Computed values

Task: estimate the HSE06 result for the (11-20) surface of RbBrF6 in R-3m (3.9 Å film).
Answer: conduction band minimum below the vacuum level 3.68 eV

Task: estimate the r2SCAN result for a (010)-oriented MgSn2Sb2 surface in Cmc21, orthorhombic (8.6 Å slab).
Answer: conduction band minimum below the vacuum level 4.27 eV

Task: estimate the r2SCAN+rVV10 result for a 2D form of MoTlOCl4 in C2, monoclinic (2-layer).
Answer: conduction band minimum below the vacuum level 5.56 eV

Task: estimate the HISS result for a (010)-oriented ordered Cd0.5Zn0.5S surface in Pna21, orthorhombic (11.9 Å slab).
Answer: conduction band minimum below the vacuum level 3.59 eV

Task: estimate the HSE06 result for a 2D form of Li2OsCl6 in R-3, rhombohedral (2-layer) (remark: doubtful).
Answer: conduction band minimum below the vacuum level 5.79 eV

Q: What does r2SCAN give for a sheet of ScInTe3 in Cmc21 (2 layers)?
A: The conduction band minimum below the vacuum level is 4.58 eV.

Task: estimate the vdW-DF3-opt2 result for a (001)-oriented Y2Te3 surface in Fddd, orthorhombic (6.4 Å slab).
Answer: conduction band minimum below the vacuum level 3.91 eV

Q: What does r2SCAN+rVV10 give for a (110)-oriented Tl2TeCl2Br4 surface in C2/m, monoclinic (11.9 Å slab)?
A: The conduction band minimum below the vacuum level is 4.22 eV.

Q: What does r2SCAN+D3(BJ) give for a 2D form of SnS2 in R-3m, rhombohedral (2-layer)?
A: The conduction band minimum below the vacuum level is 5.23 eV.
As measured, SnS2 (P-3m1) has an electron affinity of 4.24 eV.

Task: estimate the LDA result for a sheet of Li2HfCl6 in R-3 (2 layers).
Answer: conduction band minimum below the vacuum level 4.55 eV

Task: estimate the WC result for a (100)-oriented ordered Cd0.2Zn0.8Te surface in I-4, tetragonal (19.4 Å slab).
Answer: conduction band minimum below the vacuum level 4.18 eV

Task: estimate the r2SCAN+rVV10 result for a (100)-oriented ordered Mg0.4Hg0.2Zn0.4Te surface in Imm2, orthorhombic (8.9 Å slab).
Answer: conduction band minimum below the vacuum level 3.48 eV

Q: What does r2SCAN give for a 2D form of MoO2Cl2 in Cc, monoclinic (2-layer)?
A: The conduction band minimum below the vacuum level is 5.90 eV.

Q: What does r2SCAN+D3(BJ) give for a 2D form of CuV2F12 in P-1, triclinic (2-layer)?
A: The conduction band minimum below the vacuum level is 7.06 eV.

Q: What does r2SCAN+D3(BJ) give for a 2D form of TiS2I2 in P-1, triclinic (2-layer)?
A: The conduction band minimum below the vacuum level is 5.08 eV.

Task: estimate the HISS+SOC result for the (001) surface of SrSnF6 in Fm-3m (13.1 Å film).
Answer: conduction band minimum below the vacuum level 2.86 eV

Task: estimate the AM05 result for a (100)-oriented ordered TlBr0.8I0.2 surface in C2/m, monoclinic (13.5 Å slab).
Answer: conduction band minimum below the vacuum level 2.77 eV

Q: What does optB88-vdW give for the (110) surface of CsAuC2 in P4/mmm (10.0 Å film)?
A: The conduction band minimum below the vacuum level is 2.87 eV.

Task: estimate the LDA result for a (100)-oriented YAgSSe surface in P21, monoclinic (12.5 Å slab).
Answer: conduction band minimum below the vacuum level 4.00 eV

Q: What does SCAN+rVV10 give for a (111)-oriented Rb2PdI6 surface in Fm-3m, cubic (12.8 Å slab)?
A: The conduction band minimum below the vacuum level is 5.37 eV.

Q: What does PBEsol give for a (010)-oriented Sc2BiSbO8 surface in Cmmm, orthorhombic (10.4 Å slab)?
A: The conduction band minimum below the vacuum level is 6.78 eV.

Q: What does vdW-DF2 give for a (100)-oriented ordered Cd0.2Hg0.8S0.2Se0.8 surface in I-4m2, tetragonal (6.4 Å slab)?
A: The conduction band minimum below the vacuum level is 5.06 eV.

Q: What does SCAN give for a 2D form of ordered GeSe0.5Te0.5 (remark: doubtful)?
A: The conduction band minimum below the vacuum level is 3.47 eV.

Q: What does r2SCAN+D3(BJ)-ATM give for a (11-20)-oriented MgZn2O3 surface in P-3m1, trigonal (9.0 Å slab)?
A: The conduction band minimum below the vacuum level is 3.83 eV.